{"compound": "Ru3V", "space_group": "P63/mmc, #194", "system": "+1.8% shear strain between [0001] and [11-20]", "method": "DFT-PBEsol", "density of states within about 0.2 eV of the Fermi energy [states/eV per atom]": 1.354, "E(ε) − E(0) [meV/atom]": 1.603, "shear stress τ [GPa]": 2.220}
{"compound": "MnMg2Se3", "space_group": "Imm2, #44", "system": "spins up-up-down", "method": "DFT-PBEsol", "computed bandgap [eV]": 1.7}
{"compound": "CdHgZn4Te6", "space_group": "P3m1", "method": "MACE-MPA-0+D3(BJ) (machine-learned potential)", "minimum optical phonon frequency ω_min at the Γ point (imaginary modes negative) [cm⁻¹]": 18.12}
{"compound": "Cd2Mg2CsAs3", "space_group": "P4mm, #99", "method": "DFT-r2SCAN", "effective mass of electrons [m₀]": 0.28}